formula	space group	functional	result
Mn2NiBe3	P63/mmc	r2SCAN	net magnetic moment μ 0.0 μB/atom
tetragonal Os2SrSi2	#139	r2SCAN	density ρ 9.56 g cm⁻³; cohesion energy 6.00 eV atom⁻¹; DOS at the Fermi level 0.434 per eV per atom